First-principles data

Crystal, Case, Functional, Remark, Segregation energy from its most stable site in bulk RuAl (negative if bound) [eV]
interstitial C at the Σ75 (3 -4 0)/(2 -11 10) 52.2° asymmetric grain boundary in CsCl-type RuAl, "number 1 of 125 candidate sites, most stable first, ranked by a machine-learned force field, solute areal density 0.75 nm⁻²", RPBE, not checked against measurements, -1.36